Ge₄Sb₂S₇ in No. 166, uniaxially strained by -1% along [11̄00] by rev-vdW-DF2 -> computed E_gap 0.34 eV
Au₃V in No. 194 by r²SCAN (remark: not the ground state) -> computed E_gap 0.00 eV
Ni₂Pt₅Co₂Pd in No. 10, uniaxially strained by -1% along [100] by HSE06 -> computed E_gap 0.00 eV
Mo₅VTiTa in No. 107 by HSE06 -> computed E_gap 0.00 eV
PdCuMg₄Ge₂ in No. 187, uniaxially strained by +2% along [11̄00] by HSE06 -> computed E_gap 0.00 eV
Cu₅Sn₂S₇ in No. 5, under biaxial strain of +2.4% in the (100) plane, other dimensions fixed by PBEsol -> computed E_gap 0.00 eV; vs expt.: Cu5Sn2S7 (C2): optical gap 1.45 eV (film, direct, p-type, 5.3e20 cm-3 holes, Tauc plot)
ordered AlP₀.₅As₀.₅ in No. 31, uniaxial strain ∥ [010]: +2.4%, transverse dimensions constant by evGW0@r2SCAN -> computed E_gap 2.35 eV
α-Y₂Si₂O₇ in No. 2, uniaxially strained by +1% along [001] by r2SCAN+D3(BJ)-ATM -> computed E_gap 5.48 eV
PdOsSc₂ in No. 123, constrained to the Sc₂OsNi lattice by HSEsol -> computed E_gap 0.00 eV
VTiHfTe₆ in No. 156, -0.8% equibiaxial strain in (0001) by PBEsol+DMFT -> computed E_gap 0.00 eV
Ga₂Cu₃Ag₃ in No. 47, constrained to the Pd₃Cu₃Ga₂ lattice by PBEsol -> computed E_gap 0.00 eV
ZnNa₂Br₄ in No. 65 by PBEsol+D3(BJ) -> computed E_gap 3.15 eV